Computed values

According to transition-state theory on optB88-vdW//r²SCAN+rVV10 (no better than guessing on published processes), the initial uptake of tetrakis(dimethylamido)hafnium after the inhibitor CF3COOH (100 Pa; a full layer wherever it stays) on bare W(110) versus amorphous Si3N4 with 4.3 NH2 and 4.3 NH per nm² (precursor at 10 Pa) (remark: r2SCAN+rVV10 missed its lab check on sticking probabilities; first steps on ideal surfaces, not a film's selectivity; one patch of a glass that a learned potential made; the slab has a lower form; this approach missed its lab check on selectivity; uptake on Si3N4 is rough; uptake on W(110) is rough) has a log10[uptake rate on W(110) / uptake rate on Si₃N₄] at 150 °C of 15.7, a log10[uptake rate on W(110) / uptake rate on Si₃N₄] at 250 °C of 14.6 and a log10[uptake rate on W(110) / uptake rate on Si₃N₄] at 350 °C of 13.9.